Simulation summary

- chromium aluminum carbide (space group R3m), vanadium-for-Cr substitution (site 2 of 2), 1 out of 14: PBEsol density of states within about 0.4 eV of the Fermi level 0.840 states/eV per atom
- LaRh6Sn4 (space group P-6m2), In substituting for Sn (6-fold site), 12.5% In: r²SCAN density of states within about 0.4 eV of the Fermi level 0.485 states/eV per atom
- ZrNb4VIr2 (space group P-4m2): LDA density of states within about 0.4 eV of the Fermi level 0.816 states/eV per atom
- IrCoGa2 (space group Fm-3m), Fe substituting for Ir, 1 in 8: BEEF-vdW density of states within about 0.4 eV of the Fermi level 0.495 states/eV per atom, spin polarisation near the Fermi level 6.76 %, largest spin moment on one atom 0.619 μB
- Ba3Pd7Ag2 (space group C2/m), In_Ag, 1 out of 6: PBEsol density of states within about 0.4 eV of the Fermi level 0.341 states/eV per atom
- Hf2Zr2S5Te3, Cl_S (site 3 of 5) in a sheet, 1 out of 15: HSE06 density of states within about 0.4 eV of the Fermi level 0.155 states/eV per atom
- Y4SnSbSe2 (space group P2/m): WC density of states within about 0.4 eV of the Fermi level 0.308 states/eV per atom
- WMoGeSi3 (space group P4/mmm), neutral Ge vacancy, 48-atom cell: r2SCAN+D3(BJ) density of states within about 0.4 eV of the Fermi level 0.258 states/eV per atom
- Ru3Co2Rh3 (space group Pmm2): PBEsol density of states within about 0.4 eV of the Fermi level 1.277 states/eV per atom, spin polarisation near the Fermi level 1.42 %, largest spin moment on one atom 1.233 μB, energy of mixing from Ru3Rh5 and Ru3Co5 in the Pmm2 structure 24.32 meV/atom
- Mg7Sc (space group I4/mmm), Sc_Mg× (next to 10 Mg and 2 Sc), 72 atoms/cell: HSE06 density of states within about 0.4 eV of the Fermi level 0.460 states/eV per atom
- Ti4NiGaN2 (space group P-6m2), In_Ga, 1 out of 4: HSE06 density of states within about 0.4 eV of the Fermi level 0.437 states/eV per atom
- MgWPt2 (space group P4/mmm), Cd substituting for Mg, 1 in 8: r²SCAN density of states within about 0.4 eV of the Fermi level 0.476 states/eV per atom
- FeRu3Ga4 (space group P4/mmm): BEEF-vdW density of states within about 0.4 eV of the Fermi level 0.820 states/eV per atom, spin polarisation near the Fermi level -28.80 %, largest spin moment on one atom 2.019 μB
- WTi2C2Si (space group P6_3/mmc), Ga_Si, 1 out of 8: r²SCAN density of states within about 0.4 eV of the Fermi level 0.433 states/eV per atom
- PtAg3 (space group I4/mmm), Au_Ag (site 1 of 2), 1 out of 24: r²SCAN density of states within about 0.4 eV of the Fermi level 0.271 states/eV per atom
- strontium disilicide (space group R-3m), K_Sr, 1 out of 8: OFR2 density of states within about 0.4 eV of the Fermi level 0.189 states/eV per atom
- Ag2CuTiS4 (space group I-42m), V_Ti×, 40 atoms/cell: r²SCAN (remark: doubtful: the average over energy may be far from the value at the Fermi level itself, and can even change the other way) density of states within about 0.4 eV of the Fermi level 0.586 states/eV per atom
- Pt2Zn3Sn2 (space group P63/mmc), Mg substituting for Sn, 1 in 12: HSEsol density of states within about 0.4 eV of the Fermi level 0.244 states/eV per atom
- RuIrCu2Al8 (space group C222): HISS density of states within about 0.4 eV of the Fermi level 0.298 states/eV per atom
- TaCrGaC (space group P-3m1), Se_C (next to 6 Cr), 1 out of 8: r²SCAN density of states within about 0.4 eV of the Fermi level 0.635 states/eV per atom
- MgIr2In (space group Fm-3m), Ca_Mg, 1 out of 8: optB86b-vdW density of states within about 0.4 eV of the Fermi level 0.390 states/eV per atom
- Mo3Si4 (space group I4/mmm), V_Mo× (14-fold site), 35 atoms/cell: r2SCAN+SOC density of states within about 0.4 eV of the Fermi level 0.271 states/eV per atom
- Ta2NiPd3Au2 (space group C222): LDA density of states within about 0.4 eV of the Fermi level 0.623 states/eV per atom
- Ni3Fe (space group P4/mmm), Li_Ni (next to 12 Ni), 1 out of 24: r²SCAN density of states within about 0.4 eV of the Fermi level 0.845 states/eV per atom, spin polarisation near the Fermi level -66.67 %, net spin moment of the cell 38.45 μB, largest spin moment on one atom 2.984 μB
- Au2CuSn3 (space group P312), Sn_i×, 36 atoms/cell: HSE06 density of states within about 0.4 eV of the Fermi level 0.301 states/eV per atom
- WSnS3Se (space group Pmm2): HSE03 density of states within about 0.4 eV of the Fermi level 0.295 states/eV per atom
- ScPtZn (space group P31m), neutral Zn vacancy, 27-atom cell: HSE06 density of states within about 0.4 eV of the Fermi level 0.522 states/eV per atom
- Mn6FeCo (space group P4/mmm): r²SCAN density of states within about 0.4 eV of the Fermi level 1.154 states/eV per atom, spin polarisation near the Fermi level 1.00 %, largest spin moment on one atom 2.930 μB
- Hf5In3 (space group P6_3/mcm), Zr_Hf (8-fold site), 1 out of 20: r²SCAN density of states within about 0.4 eV of the Fermi level 0.766 states/eV per atom
- V10Si6C (space group P-31m): vdW-DF2 density of states within about 0.4 eV of the Fermi level 0.730 states/eV per atom
- ScHfPd6 (space group P4/mmm), Cu substituting for Pd (next to 8 Pd and 4 Sc), 1 in 24: r2SCAN+rVV10 (remark: doubtful) density of states within about 0.4 eV of the Fermi level 0.181 states/eV per atom
- Zr4NiGe (space group I422), Sb_Ge, 1 out of 4: TM density of states within about 0.4 eV of the Fermi level 1.138 states/eV per atom